Calculated properties

With r²SCAN+rVV10//rev-vdW-DF2, we obtain for the SiCl2OCH(CH2N(CH3)2)(CH3) fragment on Ni–Si-terminated NiSi (111) (remark: the same calculation in rev-vdW-DF2 missed its lab check) a formation energy (against CH4(g), NH3(g), H2O(g), SiH4(g), HCl(g) and H2(g)) of 0.30 eV.
With LAK on r²SCAN geometries, we obtain for an O atom (bonded to 2 In and 2 Zn; 4.00 Å from the defect) at interstitial H (charge +1; as a hydroxyl; nearest metals Ga at 2.5 Å, Zn at 2.5 Å, Zn at 2.5 Å, Zn at 2.6 Å and Ga at 3.0 Å) in InGaZnO4 (amorphous) (remark: such values missed their lab check; a learned potential made the glass; the sign means little, as η is near 1) a ¹⁷O C_Q of -2.29 MHz.
Calculations on wurtzite GaN with 12.5% Ca and 12.5% Hf on the cation sublattice (zero pressure, single Ga36Ca6Hf6N48 SQS realization, uniform (no nucleation or domain walls) switching through the layered hexagonal structure) with DFT (r2SCAN) (remark: not checked against measurements) yield a ferroelectric switching barrier of 288.2 meV per formula unit, an energy difference between the reversed and initial states at fixed dopant positions of -2.5 meV per formula unit and a switched charge density along c divided by two (Ps) of 118.3 μC cm⁻².
With r²SCAN-D4/SMD//B3LYP-D4, we obtain for the wet-etch step in which aqueous OH⁻ breaks the Ta-O bond of the Ta2O5 cluster model TaO(OH)2-OTaO(OH)2 (hydrolysis reaction, 3 additional explicit waters, etchant concentration 1 mol/L) (remark: this method missed its lab check; includes the metal's uptake of water; the metal may hold too few waters; forms with a further bridge, which can be much lower, were left out) a Gibbs free energy of the reactant complex relative to the separated reactants at 25 °C of -118.6 kJ/mol, a transition-state Gibbs energy with respect to the separated reactants (Ta–O scission, 25 °C) of -48.0 kJ/mol and a G_rel of the product complex (25 °C, reference: infinitely separated reactants) of -63.8 kJ/mol.
With RPBE//rev-vdW-DF2, we obtain for the reaction MoH2(Cp)* → MoH(Cp)* + H* on Mo(111) a barrier height from the adsorbed reactant to the transition state of 0.14 eV.
Calculations on polar orthorhombic (Pca21) ZrO2 with C on 6.25% of the cation sites (stress-free, one quasi-random Zr30C2O64 cell, uniform polarization reversal through the tetragonal structure) with HSE06 on r²SCAN+rVV10 geometries (remark: not checked against measurements; the tetragonal structure is distorted) yield a ferroelectric switching barrier of 108.8 meV per formula unit.
Calculations on the elementary step SiBrN(CH3)2* + * → SiN(CH3)2* + Br* on TaSi2(10-12) with Si termination with rev-vdW-DF2 yield a Si–Br distance in the transition state, breaking bond of 2.72 Å, a magnitude of the imaginary vibrational wavenumber at the saddle point, slab kept rigid of 53 1/cm, a net adsorbate charge at the transition state from Bader analysis of -0.52 e and a ZPE difference between transition state and initial state of -0.04 eV.
Calculations on the IDB* inversion domain boundary on (11-20) in hexagonal BeO (P6_3mc) with DFT (r2SCAN) (remark: not checked against measurements) yield a fault energy per unit area of 246 mJ/m².
With ωB97M-V//ωB97X-D3(BJ), we obtain for the gas-phase dissociation C2H3Cl⁻ (in loosely held pieces) → CHClCH + H⁻ (parent molecule: chloroethylene) (remark: not checked against measurements; the ion is at best metastable) a dissociation energy at 0 K of 3.89 eV.
Calculations on the reaction TiI* → Ti* + I* on Si/Ti-terminated C54-TiSi2(131) (axes a < b < c) with harmonic transition-state theory on optB88-vdW//rev-vdW-DF2 (remark: the same calculation in rev-vdW-DF2 missed its lab check on barriers) yield a log10(kf/s⁻¹) at 200 °C of 4.9, a log10(kf/s⁻¹) at 300 °C of 6.2, a log10(kf/s⁻¹) at 400 °C of 7.1 and a log10 kb (s⁻¹ per site, unit coverages) at 300 °C of 12.2.
Calculations on Ti replacing Si in orthorhombic CN4Si2 (Aea2) with DFT (r2SCAN) (remark: this charge state isn't settled) yield a Ti–N nearest-neighbour bond length for charge +1 of 1.88 Å, an off-center displacement of Ti (charge state +1) of 0.13 Å, a Ti–N nearest-neighbour bond length for charge 0 of 1.89 Å, an off-center displacement of Ti (charge state 0) of 0.14 Å, a Ti–N nearest-neighbour bond length for charge -1 of 1.96 Å and an off-center displacement of Ti (charge state -1) of 0.26 Å.
With transition-state theory on r²SCAN+rVV10, we obtain for the reaction N-H* + MoO2Cl2 → N-MoO2Cl* + HCl at a full inhibitor layer of 1,2,4-triazole (bound by triazole + NH2* → C2H2N3* + NH3; 3.4 per nm²) on amorphous Si3N4 with 4.3 NH2 and 4.3 NH per nm² (1.16 nm² cell, gas at 10 Pa) (remark: not checked against measurements; its edge-sharing tetrahedra may be unusually reactive; one patch of a glass that a learned potential made; other bonds change too; the slab has a lower form; with estimated vibrations) a base-10 logarithm of the reverse rate coefficient in s⁻¹ at 400 °C of 8.3, an Arrhenius activation energy of the gaseous product's desorption step, 400 °C of 0.78 eV, a log10 of the prefactor of desorption of the gaseous product in s⁻¹ at 400 °C of 15.5 and a lg(k_des/s⁻¹) for gaseous product desorption, T = 400 °C of 9.7.
Calculations on the gas-phase reaction InH2Et → InHEt + H with a collision-limit estimate on ωB97M-V//PBE0-D3(BJ) (remark: not checked against measurements) yield a log10 of an upper bound on the high-pressure rate constant in s⁻¹ at 200 °C of -16.6, a log10 of an upper bound on the high-pressure rate constant in s⁻¹ at 300 °C of -10.8 and a log10 of an upper bound on the high-pressure rate constant in s⁻¹ at 400 °C of -6.7.
Calculations on rock salt-type GaN:Y (4.17% of cations) (relaxed lattice parameters and positions (zero stress), one Ga46Y2N48 SQS, no configurational averaging) with r²SCAN+rVV10 yield an effective coordination number around Ga of 5.9, an average length of bonds to Ga of 2.112 Å, an effective coordination number around Y of 6.0, an average length of bonds to Y of 2.272 Å, an effective coordination number around N of 5.9 and an average length of bonds to N of 2.117 Å.
Calculations on the reaction O-H* + YCp3 → O-Y(C5H5)2* + CpH (first ligand exchange) on α-cristobalite SiO2(101) with 4.9 Q3 silanols (single Si-OH) per nm² (1.63 nm² supercell) with r²SCAN+rVV10 yield a product-state bond length of the newly formed Y–O bond of 2.17 Å.
With r²SCAN+rVV10//rev-vdW-DF2, we obtain for CO2 on O/Rh(211) at an O precoverage of 15.0 atoms/nm² (supercell area of 1.07 nm²) (remark: the same calculation in rev-vdW-DF2 missed its lab check on clean surfaces; the surface itself rearranges; the search may have missed a lower arrangement of the layer; the slab's lower magnetic state isn't used) an adsorption energy E_ads (negative = bound) of -0.30 eV.
With scalar-relativistic r²SCAN, we obtain for an isolated Ar⁰–Bi⁰ atom pair (for the lowest-energy unrestricted determinant found) a N↑ − N↓ at 2.2 Å separation of 1, a N↑ − N↓ at 2.4 Å separation of 1, a N↑ − N↓ at 2.6 Å separation of 3, a N↑ − N↓ at 2.8 Å separation of 3, a N↑ − N↓ at 3 Å separation of 3 and a N↑ − N↓ at 3.25 Å separation of 3.
With RPBE on r²SCAN+rVV10 geometries, we obtain for a single Au adatom on free-standing monolayer h-BN with one B monovacancy under 4% biaxial tensile strain (remark: the same calculation in r2SCAN+rVV10 missed its lab check) a binding energy at the most stable site, relative to the free atom (positive = bound) of 3.15 eV, a relative energy of the permeation transition state (reference: isolated atom) of -2.52 eV, an energy at the global minimum site vs. adatom on the pristine sheet of -3.29 eV and an energy at the through-sheet saddle point with respect to an adatom on the defect-free sheet of -2.66 eV.
Calculations on the reaction OH* + AcOH → OAc* + H2O (AcOH = acetic acid) on Cu2O(100) with 5.6 bridging OH per nm² (a model of copper's native oxide) (1.43 nm² cell, gas at 10 Pa) with transition-state theory on HSE06-D3(BJ)//r²SCAN+rVV10 (remark: r2SCAN+rVV10 missed its lab check on sticking probabilities) yield a log10(net TOF / s⁻¹) at 150 °C, without competing reactions of 3.4, a log10(net TOF / s⁻¹) at 250 °C, without competing reactions of 2.9, a log10(net TOF / s⁻¹) at 350 °C, without competing reactions of 2.5 and a log10(net TOF / s⁻¹) at 450 °C, without competing reactions of 2.1.
With scalar-relativistic r²SCAN, we obtain for an isolated B⁰–Ar⁰ atom pair (for the lowest-energy unrestricted determinant found) a spin-squared expectation value ⟨S²⟩ at 0.07 Å of 8.75, a spin-squared expectation value ⟨S²⟩ at 0.1 Å of 3.76, a spin-squared expectation value ⟨S²⟩ at 0.125 Å of 3.75, a spin-squared expectation value ⟨S²⟩ at 0.15 Å of 3.75, a spin-squared expectation value ⟨S²⟩ at 0.2 Å of 3.75 and a spin-squared expectation value ⟨S²⟩ at 0.25 Å of 3.75.
Calculations on an isolated Zn⁰–Sr⁰ atom pair (classical trajectories on the repulsive branch of the lowest potential curve found, Sr impinging on stationary Zn, laboratory impact energy) with scalar-relativistic r²SCAN (remark: not checked against measurements) yield a nuclear stopping cross section at 234 eV of 467 eV Å², a nuclear stopping cross section at 702 eV of 854 eV Å², a nuclear stopping cross section at 2340 eV of 1590 eV Å² and a nuclear stopping cross section at 7020 eV of 2510 eV Å².
Calculations on the first intermediate in the aqueous cleavage of the Si-O bond of SiF3-OGe(OH)3 (a cluster model of SiGe's oxide) by F⁻ (3 further explicit waters, etchant at 1 mol/L, associative path; at this point: adduct) with ωB97M-V/SMD//B3LYP-D4 yield a Wiberg bond index of the Si–O bond to the leaving group of 0.71, a q_IAO(central Si) of 2.04 e and an IAO partial charge of the leaving oxygen atom of -0.99 e.
With PBEsol + transition-state theory with r²SCAN vibrations, we obtain for trigonal Al3Pd2 (P-3m1) (Pd excess of 0.2 at.%) (remark: the same calculation in r2SCAN missed its lab check on diffusion in compounds; a lower path may exist) an Ea(Al, ⊥ c, 300 °C) for net transport, non-tracer of 1.65 eV, a log10[D_Al (cm² s⁻¹)] for net mass transport, not tracer diffusion, at 100 °C, ⊥ c of -21.1, a log10[D_Al (cm² s⁻¹)] for net mass transport, not tracer diffusion, at 300 °C, ⊥ c of -13.3 and a log10[D_Al (cm² s⁻¹)] for net mass transport, not tracer diffusion, at 400 °C, ⊥ c of -11.2.
With LAK + Boltzmann transport with a constant mean free path, we obtain for orthorhombic Au2P2Pb (Cmcm) (crystal structure from r2SCAN, cell edges a, c, b in order of increasing length) (remark: not checked against measurements) a [ρ(B) − ρ(0)]/ρ(0) (orbital, B ⊥ J, mean of three axes, Bλ = 100 T nm) of 1.7 %, a [ρ(B) − ρ(0)]/ρ(0) (orbital, B ⊥ J, mean of three axes, Bλ = 1000 T nm) of 38 %, a longitudinal Lorentz-force magnetoresistance Δρ/ρ0 (three-axis mean, B × mean free path = 100 T nm) of 0.69 % and a longitudinal Lorentz-force magnetoresistance Δρ/ρ0 (three-axis mean, B × mean free path = 1000 T nm) of 12 %.